Calculated properties

- MoSi2 (I4/mmm, tetragonal), vacancy-mediated Li diffusion, replacing silicon, with a silicon-site vacancy as its partner: PBEsol on r2SCAN geometries (remark: not checked against measurements; activation energies built on it missed their lab check) migration barrier (within the (001) plane) 0.43 eV, upper bound on the migration barrier (in all three dimensions) 1.82 eV, top of the highest hop in which the guest moves (above the lowest guest-vacancy pair) 0.09 eV
- Al adatom on Al-terminated L12 Al3Sc(210), non-reconstructed surface, lowest-γ termination: PBEsol (remark: the same calculation in r2SCAN missed its lab check on pure metals' adatoms; this ideal face wouldn't be stable in equilibrium) migration barrier (along [001]) 0.13 eV, migration barrier (across [001]) 1.61 eV, migration barrier counted from the lowest metastable state on its path (across [001]) 1.61 eV
- vacant Ti site at the Si-terminated (100) facet of TiSi (structure type FeB), non-reconstructed surface, lowest-γ termination: PBEsol (remark: the same calculation in r2SCAN missed its lab check on pure metals' adatoms; its lowest form is Si vacancy plus Ti vacancy plus Si adatom; a lower path may exist; a lower form of the defect may exist; uses lower magnetic states in which it wasn't relaxed; this ideal face wouldn't be stable in equilibrium) migration barrier (along [010]) 1.50 eV, activation energy of diffusion, formation plus migration (along [010], stoichiometric crystal at 300 °C) 2.52 eV, migration barrier counted from the lowest metastable state on its path (along [010]) 1.16 eV, saddle-point energy relative to the unreconstructed defect (along [010]) 0.94 eV, migration barrier (across [010]) 3.77 eV, activation energy of diffusion, formation plus migration (across [010], stoichiometric crystal at 300 °C) 4.79 eV
- diffusion of the Si vacancy along the (131) twin boundary in C54 TiSi2, with a the shortest axis and c the longest: r²SCAN (remark: not checked against measurements) migration barrier (along [10-1]) 1.13 eV, migration barrier (in the plane, perpendicular to [10-1]) 1.32 eV, migration barrier in the easiest direction minus the bulk's 0.74 eV, migration barrier in the easiest direction minus the bulk's, plus the segregation energy -0.55 eV
- BN (F-43m, cubic), interstitial F (F_{i}) diffusion, path: the lowest for long-range travel, charge -1: HSE06 (remark: depends on the cell's size; not checked against measurements) migration barrier 1.21 eV, migration volume (positive if pressure raises the barrier) 1.8 Å³, slope of the migration barrier with tensile biaxial strain in the (001) plane (minimum over orientations) -88 meV/%, slope of the migration barrier with tensile biaxial strain in the (001) plane (maximum over orientations) -64 meV/%, slope of the migration barrier with tensile strain under uniaxial stress along [110] (minimum over orientations) -286 meV/%, slope of the migration barrier with tensile strain under uniaxial stress along [110] (maximum over orientations) 197 meV/%
- cubic TiC, B–vacancy pair moving on the C sublattice, path: the lowest for long-range travel: r²SCAN (remark: not checked against measurements) migration barrier 2.33 eV
- Al adatom on Al-terminated D513 Cu2Al3(0001), bulk-terminated surface: r²SCAN (remark: this method missed its lab check on pure metals' adatoms; another, rearranged cut of this plane is lower; this ideal face wouldn't be stable in equilibrium) migration barrier 0.99 eV
- TiTaN2 (I41/amd), Cu migration by the interstitial mechanism, an ordered alloy: PBEsol on r2SCAN geometries (remark: not checked against measurements) migration barrier (along [100]) 0.78 eV, migration barrier (in all three dimensions) 0.87 eV, solution energy at the highest saddle (against bulk Cu) 8.43 eV
- Al3Hf (I4/mmm, tetragonal), Al-Hf divacancy, D0_22 structure: r²SCAN (remark: this method missed its lab check on diffusion in compounds) migration barrier (in the basal plane) 1.49 eV, activation energy of diffusion, formation plus migration (in the basal plane, stoichiometric crystal at 300 °C) 5.43 eV
- cubic Y2O3 (Ia-3, cubic), Si–vacancy pair moving on the Y sublattice, path: the lowest for long-range travel, charge -2: r²SCAN (remark: not checked against measurements) migration barrier 2.80 eV
- CuAl2 (I4/mcm, tetragonal), vacancy-mediated Na diffusion, replacing aluminum, with an aluminum-site vacancy as its partner: r²SCAN (remark: not checked against measurements; an upper bound; activation energies built on it missed their lab check) migration barrier (within the (110) plane) 1.51 eV, upper bound on the migration barrier (in all three dimensions) 1.65 eV, top of the highest hop in which the guest moves (above the lowest guest-vacancy pair) 0.95 eV
- TiN, Au–vacancy pair moving on the Ti sublattice, path: the lowest for long-range travel: r²SCAN (remark: not checked against measurements) migration barrier 4.02 eV, migration volume (positive if pressure raises the barrier) 5.2 Å³, slope of the migration barrier with tensile biaxial strain in the (001) plane (minimum over orientations) -165 meV/%, slope of the migration barrier with tensile biaxial strain in the (001) plane (maximum over orientations) -143 meV/%, slope of the migration barrier with tensile strain under uniaxial stress along [100] (minimum over orientations) -67 meV/%, slope of the migration barrier with tensile strain under uniaxial stress along [100] (maximum over orientations) -50 meV/%
- HfAl (Cmcm, orthorhombic), Hf on Al's site paired with one Al vacancy: r²SCAN (remark: this method missed its lab check on diffusion in compounds; uses lower magnetic states in which it wasn't relaxed) migration barrier (along a) 1.43 eV, activation energy of diffusion, formation plus migration (along a, stoichiometric crystal at 300 °C) 4.81 eV, migration barrier (along c) 0.95 eV, activation energy of diffusion, formation plus migration (along c, stoichiometric crystal at 300 °C) 4.33 eV
- single Al vacancy at the Al-terminated C2/m-Al8Mo3(201) surface, reconstructed within the 1×1 surface cell to the lowest energy found, bulk cell angle β = 101°: RPBE (remark: the same calculation in r2SCAN missed its lab check on pure metals' adatoms; its lowest form is 3 × Al vacancy plus 2 × Al adatom; a lower form of the defect may exist; may depend on the cell's size; may not be converged with the cell's size; this form of the face wouldn't be stable in equilibrium) migration barrier (along [0-10]) 0.64 eV, migration barrier counted from the lowest metastable state on its path (along [0-10]) 0.56 eV, saddle-point energy relative to the unreconstructed defect (along [0-10]) 0.35 eV
- Al, Zr–vacancy pair moving on the Al sublattice, path: the lowest for long-range travel: RPBE migration barrier 1.25 eV
- the Al vacancy on Al/Zr-terminated L12 Zr3Al(100), top atoms shifted to the lowest form found in the cut's own cell: PBEsol (remark: the same calculation in r2SCAN missed its lab check on pure metals' adatoms) migration barrier 1.64 eV, activation energy of diffusion, formation plus migration (stoichiometric crystal at 300 °C) 2.67 eV
- tetragonal GeO2, interstitial Na (Na_{i}) diffusion, path: the lowest for long-range travel along one line, charge +1: HSE06 (remark: not checked against measurements) migration barrier 0.23 eV, migration volume (positive if pressure raises the barrier) 0.8 Å³, slope of the migration barrier with tensile biaxial strain in the (001) plane -38 meV/%, slope of the migration barrier with tensile strain under uniaxial stress along [100] -11 meV/%
- Ti5Si3 (P63/mcm, hexagonal), interstitial Sn (Sn_{i}) diffusion: RPBE on r2SCAN geometries (remark: not checked against measurements; a structure wasn't relaxed in its final electronic state) migration barrier (along [001]) 2.84 eV, upper bound on the migration barrier (in all three dimensions) 5.42 eV, solution energy at the highest saddle (against bulk Sn) 3.90 eV, energy of the true interstitial above the lowest form, where it takes a host atom's site 1.17 eV, migration barrier as a true interstitial, never resting on a host atom's site 1.66 eV
- Mo (Im-3m), Si migration by the vacancy mechanism, path: the lowest for long-range travel, on Mo's site, paired with a vacancy of Mo: PBEsol migration barrier 1.30 eV
- HfN (Fm-3m, cubic), vacancy-mediated Ag diffusion, replacing nitrogen, with a nitrogen-site vacancy as its partner: RPBE on r2SCAN geometries (remark: not checked against measurements; activation energies built on it missed their lab check) migration barrier (in all three dimensions) 2.97 eV, top of the highest hop in which the guest moves (above the lowest guest-vacancy pair) 2.85 eV
- W (Pm-3n, cubic), interstitial Ru (Ru_{i}) diffusion: optB86b-vdW on r2SCAN geometries (remark: not checked against measurements; activation energies built on it missed their lab check) migration barrier (in all three dimensions) 0.58 eV
- vacant Ru site on the Al/Ru-terminated (110) facet of RuAl (structure type CsCl), bulk-terminated surface: RPBE (remark: the same calculation in r2SCAN missed its lab check on pure metals' adatoms; uses lower magnetic states in which it wasn't relaxed) migration barrier (along [001]) 1.60 eV, activation energy of diffusion, formation plus migration (along [001], stoichiometric crystal at 300 °C) 2.04 eV, migration barrier (across [001]) 1.66 eV, activation energy of diffusion, formation plus migration (across [001], stoichiometric crystal at 300 °C) 2.09 eV
- ordered Hf0.5Zr0.5O2 (Pc, monoclinic), interstitial Si (Si_{i}) diffusion, an ordered alloy, path: the lowest for long-range travel along one line, charge +4: r²SCAN (remark: not checked against measurements) migration barrier 2.11 eV
- diffusion of the Ir vacancy along the coincidence interface of IrAl(110) with Ta-terminated WC-type TaN(0001), matched at 9:16 surface cells, rotated by 5.9°, TaN strained by -0.4% and -4.2%: PBEsol (remark: the same calculation in r2SCAN missed its lab check; an idealized interface) migration barrier (along [001]) 3.60 eV, migration barrier (along [1-10]) 3.60 eV, migration barrier in the easiest direction minus the bulk's -0.98 eV, migration barrier in the easiest direction minus the bulk's, plus the segregation energy -0.16 eV